{"formula": "Ba3Ca2Si2N6", "sg": "C2/c", "xc": "HSE", "high-frequency dielectric constant": 4.98, "refractive index": 2.23, "birefringence δ": 0.040, "R (below Eg)": 0.145, "electronic polarizability [Å³ per formula unit]": 30.4}
{"formula": "AgCuCdSiS4", "sg": "I-4", "xc": "r²SCAN", "mean phonon frequency ⟨ω⟩ for Ag atoms [cm⁻¹]": 73, "mean phonon frequency ⟨ω⟩ for Cu atoms [cm⁻¹]": 111, "mean phonon frequency ⟨ω⟩ for Cd atoms [cm⁻¹]": 91, "mean phonon frequency ⟨ω⟩ for Si atoms [cm⁻¹]": 377, "mean phonon frequency ⟨ω⟩ for S atoms [cm⁻¹]": 269}
{"formula": "ordered In0.75Al0.25N", "sg": "Cm", "case": "at 600 K", "xc": "r²SCAN", "κL,a [W m-1 K-1]": 21, "b-axis lattice thermal conductivity [W m-1 K-1]": 28, "c-axis lattice thermal conductivity [W m-1 K-1]": 22}
{"formula": "hafnium titanium nickel antimonide (HfTi2Ni4Sb4)", "sg": "I-42m", "xc": "r2SCAN + SOC", "remark": "The undoped crystal's own electrons and holes change the coefficient by 10 μV/K or more up to 10¹⁸ per cm³ at 600 K and up to 10¹⁹ at 900 K, and the second set's often at heavier doping and lower temperature too. Those values, of which some even have their sign reversed, hang on the gap, and on giving electrons and holes the same relaxation time. HSE06 gives these bands a gap of 0.88 eV", "intrinsic Seebeck coefficient at 600 K with DOS scattering [μV K⁻¹]": -477, "intrinsic Seebeck coefficient at 900 K with DOS scattering [μV K⁻¹]": -358}
{"formula": "Sr3Ge2O7", "sg": "I4/mmm", "case": "at 600 K", "xc": "r²SCAN", "κL ∥ a (within one 100 nm grain) [W m-1 K-1]": 3.9, "intragrain lattice thermal conductivity along b for a grain size of 100 nm [W m-1 K-1]": 3.9, "c-axis κph within one 100 nm crystallite [W m-1 K-1]": 2.1}
{"formula": "Ba3Bi(BO3)3", "sg": "R-3", "case": "at 300 K", "xc": "r²SCAN", "κL,a [W m-1 K-1]": 0.87, "b-axis lattice thermal conductivity [W m-1 K-1]": 0.87, "c-axis lattice thermal conductivity [W m-1 K-1]": 1.2}
{"formula": "BiTeO4", "sg": "C2", "xc": "r²SCAN", "remark": "without LO-TO splitting", "top zone-centre optical mode [cm⁻¹]": 739}
{"formula": "huntite-type TmAl3(BO3)4", "xc": "r²SCAN", "remark": "signs depend on the cell's orientation", "second-harmonic generation coefficient d11 [pm/V]": -1.69}
{"formula": "Cs2PdI2Br4", "sg": "I4/mmm", "case": "at 300 K", "xc": "r2SCAN+rVV10", "frequency at 50% cumulative lattice thermal conductivity for 100 nm grains [cm⁻¹]": 29, "frequency at 90% cumulative lattice thermal conductivity for 100 nm grains [cm⁻¹]": 57}
{"formula": "Mg2FeTeO6", "sg": "P1", "xc": "r2SCAN+U and HSE06", "remark": "signs depend on the cell's orientation", "piezoelectric stress constant (e21) [C m⁻²]": 0.19, "piezoelectric stress constant (e22) [C m⁻²]": -0.05, "piezoelectric stress constant (e23) [C m⁻²]": -0.02, "piezoelectric stress constant (e24) [C m⁻²]": 0.03, "piezoelectric stress constant (e25) [C m⁻²]": -0.04, "piezoelectric stress constant (e26) [C m⁻²]": 0.07}
{"formula": "bismuth zinc oxide (Bi2ZnO4)", "sg": "C2/m", "xc": "r2SCAN+rVV10", "formation energy per atom [eV/atom]": -1.38}
{"formula": "yttrium aluminum oxide (Y3AlO6)", "sg": "Cmc21", "xc": "r²SCAN", "largest linear electro-optic coefficient [pm/V]": 1.05, "maximum electro-optic figure of merit n³r [pm/V]": 7.30, "maximum electro-optic figure of merit n³r/ε (ε along the field) [pm/V]": 0.56}
{"formula": "BaGaGeH", "sg": "P3m1", "xc": "r2SCAN + SOC", "remark": "The undoped crystal's own electrons and holes change the coefficient by 10 μV/K or more up to 10¹⁸ per cm³ at 600 K and up to 10¹⁹ at 900 K, and the second set's often at heavier doping and lower temperature too. Those values, of which some even have their sign reversed, hang on the gap, and on giving electrons and holes the same relaxation time. r2SCAN usually makes a gap too narrow. HSE06 gives these bands a gap of 0.81 eV", "intrinsic Seebeck coefficient at 300 K with DOS scattering [μV K⁻¹]": -851, "intrinsic Seebeck coefficient at 600 K with DOS scattering [μV K⁻¹]": -432, "intrinsic Seebeck coefficient at 900 K with DOS scattering [μV K⁻¹]": -294}
{"formula": "nickel tin sulfide (Ni3SnS4)", "sg": "C2", "xc": "r²SCAN", "remark": "has imaginary modes; may be too low, without LO-TO splitting", "frequency of the highest phonon mode [cm⁻¹]": 337}
{"formula": "calcium gold nitride (Ca2AuN)", "sg": "Cmcm", "case": "conduction electrons", "xc": "r2SCAN + SOC", "remark": "The undoped crystal's own electrons and holes change the coefficient by 10 μV/K or more up to 10²⁰ per cm³ at 300 K, up to 10²⁰ at 600 K and up to 10²⁰ at 900 K, and the second set's often at heavier doping and lower temperature too. Those values, of which some even have their sign reversed, hang on the overlap, and on giving electrons and holes the same relaxation time. r2SCAN can close a real gap. HSE06 gives these bands no gap", "Seebeck coefficient S at T = 900 K and doping concentration 1e+18 cm⁻³ [μV K⁻¹]": -16, "Seebeck coefficient S at T = 900 K and doping concentration 1e+19 cm⁻³ [μV K⁻¹]": -17, "Seebeck coefficient S at T = 900 K and doping concentration 1e+20 cm⁻³ [μV K⁻¹]": -32, "Seebeck coefficient S at T = 900 K and doping concentration 1e+21 cm⁻³ [μV K⁻¹]": -56}
{"formula": "orthorhombic NdCoO3", "case": "at 300 K", "xc": "r2SCAN+U", "frequency at 50% cumulative lattice thermal conductivity for 100 nm grains [cm⁻¹]": 79, "frequency at 90% cumulative lattice thermal conductivity for 100 nm grains [cm⁻¹]": 317}
{"formula": "ordered Mg0.25Cd0.75S", "sg": "P-43m", "case": "p-type conduction", "xc": "r2SCAN + SOC", "(S²σ/τ)_max at T = 300 K [×10¹⁰ W/(m K² s)]": 20, "(S²σ/τ)_max at T = 600 K [×10¹⁰ W/(m K² s)]": 55, "(S²σ/τ)_max at T = 900 K [×10¹⁰ W/(m K² s)]": 85}
{"formula": "Ag2CdSiSe4", "sg": "I-42m", "xc": "r2SCAN+rVV10 and r2SCAN", "11 component of the elastic stiffness tensor in Voigt notation [GPa]": 69.9, "12 component of the elastic stiffness tensor in Voigt notation [GPa]": 53.0, "13 component of the elastic stiffness tensor in Voigt notation [GPa]": 51.6, "33 component of the elastic stiffness tensor in Voigt notation [GPa]": 72.1, "44 component of the elastic stiffness tensor in Voigt notation [GPa]": 13.5, "66 component of the elastic stiffness tensor in Voigt notation [GPa]": 20.9}
{"formula": "PN2H", "sg": "P212121", "case": "p-type conduction", "xc": "r2SCAN + SOC", "(S²σ/τ)_max at T = 300 K [×10¹⁰ W/(m K² s)]": 5.1, "(S²σ/τ)_max at T = 600 K [×10¹⁰ W/(m K² s)]": 13, "(S²σ/τ)_max at T = 900 K [×10¹⁰ W/(m K² s)]": 23}
{"formula": "calcium indium phosphide (Ca3InP3)", "sg": "Pnma", "case": "conduction electrons", "xc": "HSE06 + SOC", "maximum S²σ/τ at 300 K for abs(S) ≥ 100 μV/K [×10¹⁰ W/(m K² s)]": 5.6}
{"formula": "AgGeSiP3", "sg": "Cm", "case": "holes", "xc": "r2SCAN + SOC", "remark": "The undoped crystal's own electrons and holes change the coefficient by 10 μV/K or more up to 10²⁰ per cm³ at 300 K, up to 10²⁰ at 600 K and up to 10²⁰ at 900 K, and the second set's often at heavier doping and lower temperature too. Those values, of which some even have their sign reversed, hang on the overlap, and on giving electrons and holes the same relaxation time. r2SCAN can close a real gap. HSE06 gives these bands a gap of 0.31 eV", "Seebeck coefficient S at T = 600 K and doping concentration 1e+18 cm⁻³ [μV K⁻¹]": -50, "Seebeck coefficient S at T = 600 K and doping concentration 1e+19 cm⁻³ [μV K⁻¹]": -41, "Seebeck coefficient S at T = 600 K and doping concentration 1e+20 cm⁻³ [μV K⁻¹]": 39, "Seebeck coefficient S at T = 600 K and doping concentration 1e+21 cm⁻³ [μV K⁻¹]": 47}
{"formula": "AuGeAs", "sg": "C2", "xc": "r²SCAN", "temperature derivative of the energy gap at 300 K [meV/K]": -0.32, "band gap ZPR [meV]": -39, "ΔEg at 300 K relative to the static-lattice gap [meV]": -109, "change in band gap from 0 to 300 K [meV]": -70, "mean ε∞": 24.50}
{"formula": "Mn(SeO3)2", "sg": "P21/c", "xc": "r2SCAN+U", "volume [A^3/atom]": 14.0}
{"formula": "potassium sodalite (K4Al3Si3O12Cl)", "xc": "r²SCAN", "wavenumber of the most intense Raman band [cm⁻¹]": 410, "percent of the area under the Raman spectrum due to the strongest band": 29, "scattering efficiency of the most intense Raman band [×10⁻⁹ per cm per sr]": 6.0, "Raman efficiency summed over all modes [×10⁻⁹ per cm per sr]": 21, "mean ε∞": 2.20}